Sr2Al2Si2PN5 [P1] | DFT (PBEsol) | speed of sound (longitudinal, polycrystalline) 7.732 km s⁻¹ | polycrystalline shear wave velocity 4.334 km s⁻¹ | Debye temperature from elastic constants 600.2 K
Ba3GeO5 [P-43m] | SevenNet-l3i5 (machine-learned potential) | speed of sound (longitudinal, polycrystalline) 4.439 km s⁻¹ | polycrystalline shear wave velocity 2.136 km s⁻¹ | Debye temperature from elastic constants 263.4 K
Ba2InBiO6 [Fm-3m] | DFT (PBEsol) | speed of sound (longitudinal, polycrystalline) 5.433 km s⁻¹ | polycrystalline shear wave velocity 3.118 km s⁻¹ | Debye temperature from elastic constants 417.4 K
ScMoFe4 [F-43m] | PET-OMat-S (machine-learned potential) | speed of sound (longitudinal, polycrystalline) 5.002 km s⁻¹ | polycrystalline shear wave velocity 2.816 km s⁻¹ | Debye temperature from elastic constants 396.1 K
zinc-blende InP | DFT (r2SCAN) | speed of sound (longitudinal, polycrystalline) 4.933 km s⁻¹ | polycrystalline shear wave velocity 2.714 km s⁻¹ | Debye temperature from elastic constants 305.1 K; vs expt.: longitudinal speed of sound = 5.13 km/s, transverse speed of sound = 3.1 km/s (zincblende, 300 K), Debye temperature = 321 K
La2Al2SeS3 [Cm] | BEEF-vdW | speed of sound (longitudinal, polycrystalline) 4.970 km s⁻¹ | polycrystalline shear wave velocity 2.902 km s⁻¹ | Debye temperature from elastic constants 334.6 K
MgPt6Cu [Fm-3m] | SG4 | speed of sound (longitudinal, polycrystalline) 4.481 km s⁻¹ | polycrystalline shear wave velocity 2.256 km s⁻¹ | Debye temperature from elastic constants 308.6 K
MnNi2 [C2/m] | DFT (PBEsol) (remark: not the ground state) | speed of sound (longitudinal, polycrystalline) 5.828 km s⁻¹ | polycrystalline shear wave velocity 3.219 km s⁻¹ | Debye temperature from elastic constants 479.9 K
Ta3Ni [Pm-3n] | MACE-MPA-0 (machine-learned potential) | speed of sound (longitudinal, polycrystalline) 4.296 km s⁻¹ | polycrystalline shear wave velocity 2.340 km s⁻¹ | Debye temperature from elastic constants 307.5 K
Sc6TaNbO2 [Fm-3m] | DFT (PBEsol) | speed of sound (longitudinal, polycrystalline) 5.771 km s⁻¹ | polycrystalline shear wave velocity 3.148 km s⁻¹ | Debye temperature from elastic constants 408.8 K
Ag8CuNi [Cmmm] | DFT (r2SCAN) | speed of sound (longitudinal, polycrystalline) 3.972 km s⁻¹ | polycrystalline shear wave velocity 1.860 km s⁻¹ | Debye temperature from elastic constants 247.5 K
Sc2SnSe4 [Fd-3m] | PET-MAD-S 1.6 (machine-learned potential) | speed of sound (longitudinal, polycrystalline) 3.491 km s⁻¹ | polycrystalline shear wave velocity 0.847 km s⁻¹ | Debye temperature from elastic constants 95.38 K
Ba3PtN [Pm-3m] | PET-OMAD-S (machine-learned potential) | speed of sound (longitudinal, polycrystalline) 2.916 km s⁻¹ | polycrystalline shear wave velocity 1.512 km s⁻¹ | Debye temperature from elastic constants 161.9 K
CuSbSn [F-43m] | DFT (PBEsol) | speed of sound (longitudinal, polycrystalline) 3.575 km s⁻¹ | polycrystalline shear wave velocity 1.450 km s⁻¹ | Debye temperature from elastic constants 173.2 K
Nb5Al [Cmmm] | DFT (PBEsol) | speed of sound (longitudinal, polycrystalline) 5.530 km s⁻¹ | polycrystalline shear wave velocity 2.577 km s⁻¹ | Debye temperature from elastic constants 334.6 K
In4AlP5 [Imm2] | DFT (PBEsol) | speed of sound (longitudinal, polycrystalline) 5.157 km s⁻¹ | polycrystalline shear wave velocity 2.809 km s⁻¹ | Debye temperature from elastic constants 322.1 K
GaAlPSb [I212121] | DFT (PBEsol) | speed of sound (longitudinal, polycrystalline) 5.210 km s⁻¹ | polycrystalline shear wave velocity 2.958 km s⁻¹ | Debye temperature from elastic constants 338.1 K
Ga3AlPBiAs2 [Pm] | DFT (PBEsol) | speed of sound (longitudinal, polycrystalline) 4.552 km s⁻¹ | polycrystalline shear wave velocity 2.591 km s⁻¹ | Debye temperature from elastic constants 297.2 K
ScCu4Ga [F-43m] | DFT (PBEsol) | speed of sound (longitudinal, polycrystalline) 5.363 km s⁻¹ | polycrystalline shear wave velocity 2.878 km s⁻¹ | Debye temperature from elastic constants 403.1 K
ZrTiVO [Immm] | DFT (r2SCAN) | speed of sound (longitudinal, polycrystalline) 6.601 km s⁻¹ | polycrystalline shear wave velocity 3.447 km s⁻¹ | Debye temperature from elastic constants 476.6 K
TiTaRuAl3 [Amm2] | DFT (PBEsol) | speed of sound (longitudinal, polycrystalline) 5.787 km s⁻¹ | polycrystalline shear wave velocity 2.996 km s⁻¹ | Debye temperature from elastic constants 403.5 K
In4AlPAs4 [Imm2] | HSEsol | speed of sound (longitudinal, polycrystalline) 4.673 km s⁻¹ | polycrystalline shear wave velocity 2.564 km s⁻¹ | Debye temperature from elastic constants 287.3 K
V3Co2Ir [C2/m] | DFT (PBEsol) | speed of sound (longitudinal, polycrystalline) 6.050 km s⁻¹ | polycrystalline shear wave velocity 2.979 km s⁻¹ | Debye temperature from elastic constants 434.4 K
CaAgSb [F-43m] | PET-OMAD-S (machine-learned potential) | speed of sound (longitudinal, polycrystalline) 3.866 km s⁻¹ | polycrystalline shear wave velocity 2.176 km s⁻¹ | Debye temperature from elastic constants 245.5 K
SrCaPt2Ge2Si4 [Amm2] | DFT (PBEsol) | speed of sound (longitudinal, polycrystalline) 4.814 km s⁻¹ | polycrystalline shear wave velocity 2.517 km s⁻¹ | Debye temperature from elastic constants 316.9 K
Al3P2As [C2/m] | DFT (PBEsol) | speed of sound (longitudinal, polycrystalline) 6.763 km s⁻¹ | polycrystalline shear wave velocity 3.778 km s⁻¹ | Debye temperature from elastic constants 447.8 K
KNa2TlBr3Cl [Pm] | HSE03 | speed of sound (longitudinal, polycrystalline) 2.816 km s⁻¹ | polycrystalline shear wave velocity 1.544 km s⁻¹ | Debye temperature from elastic constants 163.1 K
Ga2Al2B3P7 [Imm2] | DFT (r2SCAN) | speed of sound (longitudinal, polycrystalline) 8.285 km s⁻¹ | polycrystalline shear wave velocity 5.021 km s⁻¹ | Debye temperature from elastic constants 651.0 K
Sn3Si4Ge2C3 [Cm] | DFT (PBEsol) | speed of sound (longitudinal, polycrystalline) 6.129 km s⁻¹ | polycrystalline shear wave velocity 3.601 km s⁻¹ | Debye temperature from elastic constants 450.5 K
CsRbCaCl2Br2 [I4mm] | DFT (PBEsol) | speed of sound (longitudinal, polycrystalline) 3.006 km s⁻¹ | polycrystalline shear wave velocity 1.609 km s⁻¹ | Debye temperature from elastic constants 163.0 K
MgPd2As [Fm-3m] | PET-OMAD-S (machine-learned potential) | speed of sound (longitudinal, polycrystalline) 4.131 km s⁻¹ | polycrystalline shear wave velocity 1.390 km s⁻¹ | Debye temperature from elastic constants 189.2 K
BaSrZnAg [F-43m] | PET-OMat-S (machine-learned potential) | speed of sound (longitudinal, polycrystalline) 2.884 km s⁻¹ | polycrystalline shear wave velocity 1.660 km s⁻¹ | Debye temperature from elastic constants 171.9 K